DFT results

According to SevenNet-l3i5 (machine-learned potential), a free-standing 2D crystal of cadmium iodide (CdI₂) has a mean in-plane stiffness (2D Young's modulus) of 16.18 N/m.

At the PET-OMat-S (machine-learned potential) level, a free-standing 2D crystal of ReSTe shows a mean in-plane stiffness (2D Young's modulus) of 60.50 N/m.

According to DFT-PBE, a sheet of SnSe2 has a mean in-plane stiffness (2D Young's modulus) of 56.31 N/m.

At the PBE+D3(BJ) level, a free-standing 2D crystal of AsClInLu shows a mean in-plane stiffness (2D Young's modulus) of 54.69 N/m.

According to PET-OMAD-S (machine-learned potential), a free-standing 2D crystal of GeSc₂Te₄ has a mean in-plane stiffness (2D Young's modulus) of 74.96 N/m.

According to WC, a sheet of InSbSe2Te has a mean in-plane stiffness (2D Young's modulus) of 56.85 N/m.

According to DFT-r2SCAN, a sheet of SnCl2 has a mean in-plane stiffness (2D Young's modulus) of 16.25 N/m.

At the DFT-PBE level, a sheet of MoSe2 shows a mean in-plane stiffness (2D Young's modulus) of 103.6 N/m.

According to DFT-PBEsol, a sheet of BP has a mean in-plane stiffness (2D Young's modulus) of 136.2 N/m.

According to DFT-PBE, a free-standing 2D crystal of SSeZr has a mean in-plane stiffness (2D Young's modulus) of 68.73 N/m.

At the DFT (LDA) level, a free-standing 2D crystal of HfSSe shows a mean in-plane stiffness (2D Young's modulus) of 79.15 N/m.

At the PET-OMat-S+D3(BJ) (machine-learned potential) level, a sheet of WMoTe4 shows a mean in-plane stiffness (2D Young's modulus) of 79.29 N/m.

According to DFT-PBE, a free-standing 2D crystal of tungsten diselenide (WSe₂) has a mean in-plane stiffness (2D Young's modulus) of 116.1 N/m.

According to DFT-PBEsol, a free-standing 2D crystal of Hf₂S₃Se has a mean in-plane stiffness (2D Young's modulus) of 77.18 N/m.

According to DFT-PBEsol, a free-standing 2D crystal of tin disulfide (SnS₂) has a mean in-plane stiffness (2D Young's modulus) of 70.18 N/m.

According to PBEsol+D3(BJ), a sheet of BSb has a mean in-plane stiffness (2D Young's modulus) of 90.80 N/m.

According to DFT-PBE, a free-standing 2D crystal of hafnium disulfide (HfS₂) has a mean in-plane stiffness (2D Young's modulus) of 77.61 N/m.

At the DFT-PBEsol level, a free-standing 2D crystal of indium monotelluride (InTe) shows a mean in-plane stiffness (2D Young's modulus) of 18.77 N/m.

According to DFT-PBE, a free-standing 2D crystal of CdCl₄Zn has a mean in-plane stiffness (2D Young's modulus) of 31.13 N/m.

According to DFT-PBEsol, a free-standing 2D crystal of SeTeTi has a mean in-plane stiffness (2D Young's modulus) of 20.18 N/m.

According to SevenNet-0 (machine-learned potential), a free-standing 2D crystal of tungsten disulfide (WS₂) has a mean in-plane stiffness (2D Young's modulus) of 78.00 N/m.

According to DFT-PBEsol, a free-standing 2D crystal of bismuth sulfide (Bi₂S₃) has a mean in-plane stiffness (2D Young's modulus) of 35.16 N/m.

According to DFT-PBEsol, a free-standing 2D crystal of platinum disulfide (PtS₂) has a mean in-plane stiffness (2D Young's modulus) of 81.47 N/m.

At the MACE-MPA-0 (machine-learned potential) level, a free-standing 2D crystal of SSeV shows a mean in-plane stiffness (2D Young's modulus) of 86.22 N/m.